DFT results

HSE06 gives P substituting for Si, plus added H, near the SiO$_2$/Si(001) interface in structural model 3 (Si side of interface 1, d = 7.7 Å) (remark: one site in one model; the passivant doesn't stay bonded at the defect; its depth differs with its charge; not checked against measurements) an energy gained on binding a free hydrogen atom when the Fermi level lies at the valence band maximum of silicon of 1.08 eV. HSE06 predicts that C on O's site with added H near the interface of amorphous SiO$_2$ on amorphous InGaZnO$_4$ (model 2) (depth in a-InGaZnO$_4$ = 1.9 Å, relative to interface 1) (remark: one site in one model; includes a wider rearrangement of the stack; an unsure charge correction; the passivant doesn't stay bonded at the defect; its depth differs with its charge; not checked against measurements) has an E$_b$(H) at E$_F$ = E$_V$ of a-InGaZnO$_4$ (vs. free H atom, E$_b$ > 0 means bound) of 5.53 eV, a binding energy of H relative to a free H atom (positive if bound), Fermi level at midgap of amorphous InGaZnO$_4$ of 4.21 eV and a binding energy E$_b$ referenced to an isolated H atom, positive for a bound state, for the Fermi level at the conduction band minimum of amorphous InGaZnO$_4$ of 2.90 eV. r²SCAN predicts that (V_O + H) near the interface of GaN(0001) with overlying Al$_2$SiO$_5$ (a-Al$_2$SiO$_5$/GaN(000$\bar{1}$) N-face, interface 2, 1.1 Å into the a-Al$_2$SiO$_5$) (remark: one site in one model; not checked against measurements) has a binding energy of H relative to a free H atom (positive if bound), charge state +1 before and after binding of 3.71 eV and a H binding energy relative to the gas-phase atom (positive when bound, electron chemical potential at the GaN CBM) of 2.62 eV. HSE06 gives an N dangling bond (backed by two Si) with added H near the interface of Si3N4 on the polar faces of GaN (3.4 Å into the amorphous Si3N4 from interface 2, the N face, (000-1), of GaN against Si3N4) (remark: one site in one model; a lower structure may be missing; a form with H as a separate proton is probably lower; not checked against measurements) a binding energy of H relative to a free H atom (positive if bound), charge state 0 before and after binding of 4.42 eV. HSE06 gives the near-interfacial Zn-on-In defect (H added) in Al$_2$O$_3$ (amorphous) on In$_2$O$_3$(001) (bixbyite) (located in bixbyite-type In$_2$O$_3$ at a distance of 3.9 Å from interface 1) (remark: one site in one model; its depth differs with its charge; not checked against measurements) a binding energy of H relative to a free H atom (positive if bound), charge state 0 before and after binding of 4.95 eV, a H binding energy relative to the gas-phase atom (positive when bound, E$_F$ midway between the VBM and CBM of bixbyite In$_2$O$_3$) of 4.51 eV and an energy released on binding a free H atom with the Fermi level at the bottom of the conduction band of bixbyite In$_2$O$_3$ of 3.21 eV. HSE06 gives oxygen vacancy with incorporated hydrogen near the interface between amorphous HfO$_2$ and the amorphous SiO$_2$ beneath it (depth in a-SiO$_2$ = 0.8 Å, relative to interface 1) (remark: one site in one model; a nearby site is lower; a lower state of another sort isn't counted; the passivant doesn't stay bonded at the defect; not checked against measurements) an E$_b$(H) at E$_F$ = E$_V$ of a-HfO$_2$ (vs. free H atom, E$_b$ > 0 means bound) of 4.90 eV. HSE06 predicts that nitrogen on the oxygen site with added hydrogen near the interface of a-HfO$_2$ on a-In$_2$O$_3$ (depth in a-In$_2$O$_3$ = 0.6 Å, relative to interface 1) (remark: one site in one model; includes a wider rearrangement of the stack; a lower state of another sort isn't counted; the passivant doesn't stay bonded at the defect; an unsure charge correction; its depth differs with its charge; not checked against measurements) has a binding energy of H relative to a free H atom (positive if bound), charge state +5 before and after binding of 2.86 eV, an E$_b$(H) at E$_F$ = E$_V$ of a-In$_2$O$_3$ (vs. free H atom, E$_b$ > 0 means bound) of 5.42 eV and a binding energy of H relative to a free H atom (positive if bound), Fermi level at midgap of amorphous In$_2$O$_3$ of 4.41 eV. r²SCAN predicts that Al on Si's site with added H near the interface of nitrided SiO2 on the polar faces of 4H-SiC (nitrided SiO$_2$/4H-SiC interface 1 (Si face, (0001)), 5.8 Å into the 4H-SiC) (remark: one site in one model; not checked against measurements) has a binding energy of H relative to a free H atom (positive if bound), charge state 0 before and after binding of 2.11 eV, a binding energy of H relative to a free H atom (positive if bound), charge state -1 before and after binding of -0.56 eV, a binding energy relative to an isolated H atom (positive if bound) with the Fermi level at the 4H-SiC valence band maximum of 2.11 eV, a binding energy with respect to free atomic hydrogen for a mid-gap Fermi level in 4H-SiC (positive means favourable) of 1.13 eV and a binding energy with respect to free atomic hydrogen for a Fermi level at the 4H-SiC conduction-band edge (positive means favourable) of 0.59 eV.